DFT results

LiInO2 (space group Pna21), at 4 GPa | PBEsol (remark: doubtful: it includes the strain energy of another functional's geometry) | enthalpy relative to the P-6m2 phase 5.06 meV per atom